Simulation summary

| Compound | Symmetry | System | Functional | Result |
|---|---|---|---|---|
| HfO4Zr | Cmmm | uniaxially strained by +1.6% along [001], zero transverse strain | DFT (PBEsol) | ⟨d_NN⟩ 2.091 Å; min. O–1NN distance 2.080 Å; first-shell O bond distance (max.) 2.111 Å |
| AlO3Sc | R3c | (0001) biaxial strain, ε_∥ = +3%, ε_⊥ = 0 | DFT (PBEsol) | ⟨d_NN⟩ 1.956 Å; min. Al–1NN distance 1.919 Å; first-shell Al bond distance (max.) 2.014 Å |
| CuNi | R-3m | lattice parameters set to PdNi values | DFT (PBEsol) | ⟨d_NN⟩ 2.587 Å; mean Cu-site bond distance (CN = 12) 2.620 Å |
| AsF6Li | R-3 | [11-20], [1-100] shear strain component = +2.25% | DFT (PBEsol) | ⟨d_NN⟩ 1.802 Å; min. F–1NN distance 1.770 Å; first-shell F bond distance (max.) 1.771 Å |
| Zn3O4 | Fd-3m | on the lattice of Co3O4 | DFT (PBEsol) | ⟨d_NN⟩ 1.860 Å; mean distance between the Zn site and its first-shell neighbors 1.911 Å |
| As4Cs4GaV | I222 | (010) biaxial strain, ε_∥ = -3.6%, ε_⊥ = 0 | DFT (PBEsol) | ⟨d_NN⟩ 2.766 Å; min. As–1NN distance 2.360 Å; first-shell As bond distance (max.) 2.465 Å |
| Mg4NSbBr2 | I-4m2 | on the lattice of Mg4NSbCl2 | DFT (PBEsol) | ⟨d_NN⟩ 2.394 Å; mean Br-site bond distance (CN = 4) 2.647 Å |
| Hf2GeSiO8 | I-4m2 | +3% shear strain between [110] and [001] | DFT (PBEsol) | ⟨d_NN⟩ 1.758 Å; min. Hf–1NN distance 2.081 Å; first-shell Hf bond distance (max.) 2.323 Å |
| HgZnBr4 | - | sheet | DFT (PBEsol) | ⟨d_NN⟩ 2.647 Å; vertical height h between the lowest and highest atoms 3.100 Å; cell length a 3.857 Å; cell length b 6.783 Å; mean Hg-site bond distance (CN = 6) 2.797 Å |
| Ga3PAs2 | Imm2 | -2.25% uniaxial strain along [001], other dimensions held | DFT (PBE) | ⟨d_NN⟩ 2.403 Å; min. As–1NN distance 2.455 Å; first-shell As bond distance (max.) 2.467 Å |
| Pb2ZrHfO6 | Fm-3m | on the lattice of Pb2ZrTiO6 | DFT (PBE) | ⟨d_NN⟩ 2.201 Å; mean Hf-site bond distance (CN = 6) 2.029 Å |
| Zn2SSe | R3m | +1.6% uniaxial strain along [0001], other dimensions held | DFT (PBEsol) | ⟨d_NN⟩ 2.365 Å; min. S–1NN distance 2.336 Å; first-shell S bond distance (max.) 2.365 Å |